Simulation summary

According to rev-vdW-DF2, Ti4N3 [R-3m] has a mean density of states in a window of roughly ±0.2 eV centred on E_F of 0.577 states/eV per atom.